DFT results

Crystal  observed  Method  Computed bandgap [eV]
InP  band gap = 1.35 eV (sphalerite, at Γ)  HSE06  1.39